Computed values

When Zr2NbMoS8 (Imm2) is calculated with GFN1-xTB (tight binding), the N(E) within ~0.4 eV of E$_{F}$ is 0.582 states/eV per atom.

When Sn3Si3C8 (R3m) (at 6 GPa) is calculated with DFT (r2SCAN), the N(E) within ~0.4 eV of E$_{F}$ is 0.038 states/eV per atom.

When orthorhombic PbNiPt$_{2}$O$_{6}$ (lead nickel platinum oxide) (Cmmm, orthorhombic) is calculated with DFT (r2SCAN), the crystallographic density D$_{x}$ is 10.36 g/cm³, the average nearest-neighbor distance is 1.980 Å, the cell parameter a is 7.218 Å, the unit-cell edge length b is 10.20 Å, the unit-cell parameter c is 3.274 Å and the Ni-site bond length averaged over the 4 nearest neighbours is 1.897 Å.

When ZrNi2In5 (I4/mmm) (+1% biaxial strain in the (001) plane) is calculated with LAK, the N(E) within ~0.2 eV of E$_{F}$ is 0.365 states/eV per atom.

We ran DFT (r2SCAN) on orthorhombic CdHg$_{3}$PbSe$_{5}$ (cadmium mercury lead selenide) (Imm2, orthorhombic) (remark: doubtful) and found that its hole eff. mass (directional harmonic avg.) is 0.176 mₑ.

We ran hybrid DFT (HSE06) on monoclinic HfNbSe$_{2}$Te$_{2}$ (C2/m, monoclinic) and found that its computed electronic band gap is 0.00 eV.

When hexagonal ordered Ga$_{0.5}$Al$_{0.5}$Se (P$\bar{6}$m2, hexagonal) (-1% biaxial strain in the (0001) plane) is calculated with DD-r2SCANH, the computed minimum direct band gap is 3.003 eV and the median of the optical transition energies is 6.436 eV.

We ran HISS on LiLuNiSn (F-43m) and found that its electron effective mass m* is 0.44 mₑ.

We ran rVV10 on tetragonal TaMnNi$_{6}$ intermetallic (P4/mmm, tetragonal) and found that its bulk modulus is 195 GPa.

We ran vdW-DF-cx on trigonal WMo$_{2}$S$_{2}$Te$_{4}$ (P3m1, trigonal) (remark: doubtful: it includes the strain energy of another functional's geometry) and found that its ΔH$_{f}$ is -0.39 eV atom⁻¹.

We ran DFT (LDA) on orthorhombic Sr$_{2}$Ni$_{3}$O$_{5}$ (strontium nickel oxide) (Cmmm, orthorhombic) and found that its magnetic moment is 0.13 μB per atom.

We ran r2SCAN+D4 on triclinic CH$_{3}$F$_{2}$NOS (P$\bar{1}$, triclinic) and found that its cell volume per atom is 11.2 Å³ per atom.

When orthorhombic Mn$_{3}$Pt$_{4}$Ni$_{4}$ intermetallic (Immm, orthorhombic) (-2.25% biaxial strain in the (001) plane, other dimensions held) is calculated with DFT (r2SCAN) (remark: not the ground state), the computed electronic band gap is 0.00 eV.

When orthorhombic TaMoRuRh$_{5}$ intermetallic (Pmm2, orthorhombic) is calculated with DFT (PBEsol), the ΔH$_{f}$ is -0.38 eV atom⁻¹.

When CaLaCo4Ge4 (P4/mmm) is calculated with DFT (r2SCAN) (remark: without LO-TO splitting), the highest optical phonon frequency at Γ is 296 cm⁻¹.

When TlFeSe2 (C2/m) (-1% uniaxial strain along [010]) is calculated with v2-sregTM (remark: not the ground state; doubtful), the N(E) within ~0.2 eV of E$_{F}$ is 0.702 states/eV per atom.

We ran DFT (PBEsol) on CoIrSi (P63/mmc) and found that its ΔH$_{f}$ is -0.45 eV atom⁻¹.

We ran MACE-MPA-0 (machine-learned potential) on KAlHfTiO6 (F-43m) and found that its ΔH$_{f}$ is -2.40 eV atom⁻¹.

When monoclinic TiZrS$_{2}$Se$_{2}$ (C2/m, monoclinic) is calculated with rev-vdW-DF2, the computed electronic band gap is 0.00 eV.

When orthorhombic SrCa$_{4}$Bi$_{2}$O$_{2}$ (strontium calcium bismuth oxide) (Pmm2, orthorhombic) is calculated with DFT (PBEsol), the bulk modulus is 52 GPa.

When tetragonal MgY$_{2}$Se$_{4}$ (magnesium yttrium selenide) (I$\bar{4}$, tetragonal) is calculated with hybrid DFT (HSE06), the crystallographic density D$_{x}$ is 3.662 g/cm³, the average nearest-neighbor distance is 2.628 Å, the cell parameter a is 6.052 Å, the unit-cell parameter c is 12.83 Å and the Y-site bond length averaged over the 4 nearest neighbours is 2.723 Å.

When Au2InBi (P4/mmm) is calculated with rMGGAC (remark: doubtful: the run may have ended in a false, metastable or unconverged electronic or spin state), the N(E) within ~0.2 eV of E$_{F}$ is 0.410 states/eV per atom and the mean magnitude of the group velocity on the Fermi surface is 10.21 10⁵ m/s.

When rhombohedral V$_{3}$Cr$_{3}$Sb$_{2}$ (vanadium chromium antimonide) (R32, rhombohedral) (at 5 GPa) is calculated with hybrid DFT (HSE06) (remark: doubtful: the average over energy may be far from the value at the Fermi level itself, and can even change the other way), the N(E) within ~0.2 eV of E$_{F}$ is 0.475 states/eV per atom.

We ran DFT (PBEsol) on rhombohedral Fe$_{3}$Co$_{2}$Al$_{3}$ intermetallic (R3m, rhombohedral) (at 9 GPa) and found that its cell parameter a is 3.920 Å, its unit-cell parameter c is 19.27 Å, its crystallographic density D$_{x}$ is 7.118 g/cm³, its average nearest-neighbor distance is 2.378 Å, its shortest Al–neighbor distance in the first coordination shell is 2.368 Å and its largest Al–ligand distance in the first coordination shell is 2.777 Å.

When CoPtNiSi6 (P3m1) is calculated with DFT (PBEsol), the cell volume per atom is 13.7 Å³ per atom.

When cubic VCu$_{3}$ intermetallic (Fm$\bar{3}$m, cubic) is calculated with hybrid DFT (HSE06), the N(E) within ~0.2 eV of E$_{F}$ is 0.354 states/eV per atom, the mean magnitude of the group velocity on the Fermi surface is 4.163 10⁵ m/s, the G$_{VRH}$ is 55.13 GPa, the modulus of elasticity (Hill average) is 148.2 GPa and the Voigt-Reuss-Hill Poisson ratio ν$_{VRH}$ is 0.344.

When trigonal GaAl$_{5}$P$_{5}$As (P3m1, trigonal) (-1.2% biaxial strain in the (0001) plane) is calculated with MS2, the electron effective mass m* is 0.33 mₑ.

When In2BN2Sb (P3m1) is calculated with rev-vdW-DF2, the ΔH$_{f}$ is 0.25 eV atom⁻¹.

We ran DD-PBE0 on monoclinic benzene (C$_{6}$H$_{6}$) (+3% biaxial strain in the (001) plane, other dimensions held) and found that its computed minimum direct band gap is 7.292 eV.

We ran HSE06+D3 on C6H11NSe5 (P1) (at 2 GPa) and found that its largest H–ligand distance in the first coordination shell is 1.498 Å and its relative volume change is -12.35 %.

We ran MACE-MPA-0 (machine-learned potential) on tetragonal MnCo$_{2}$In$_{3}$ intermetallic (P4/mmm, tetragonal) and found that its G$_{VRH}$ is 40.74 GPa, its modulus of elasticity (Hill average) is 108.1 GPa, its elastic modulus C$_{11}$ is 126.8 GPa, its elastic modulus C$_{12}$ is 87.53 GPa, its elastic modulus C$_{13}$ is 94.94 GPa and its elastic modulus C$_{33}$ is 131.4 GPa.

When orthorhombic Ba$_{5}$SrTi$_{4}$O$_{14}$ (barium strontium titanium oxide) (Amm2, orthorhombic) is calculated with DFT (LDA), the computed electronic band gap is 1.84 eV.